DFT results

With r2SCAN+rVV10, we obtain for the reaction Na-O + NH3 → Na-NH2 + H-O of one molecule with one Na-O bond in amorphous Na2Si2O5 (at one 2.27 Å bond picked for a low transition state, with the attacked Na bonded to 4 O, and the leaving O to 1 Si and 3 Na at angles of 88°, 120° and 139° to the bond, at the transition state) (remark: a learned potential made the glass; other bonds change too; a higher saddle may lie on the way) a distance from the attacked Na to the leaving O of 3.78 Å, a distance from the attacked Na to the molecule's N of 2.38 Å, a distance from the molecule's N to the transferred H of 2.80 Å and a distance from the leaving O to the transferred H of 0.97 Å.